First-principles data

| Crystal | Space group | System | Functional | Remark | γ_surf [J m-2] |
|---|---|---|---|---|---|
| Cs2K2HgSb2 | R-3m | (11-20) surface, 12.2 Å film | TM | doubtful: it includes the strain energy of another functional's geometry | 0.22 |
| strontium tin telluride SrSn2Te3 | C2/m, no. 12 | (010) face, thickness t = 20.5 Å | N12 | - | 0.35 |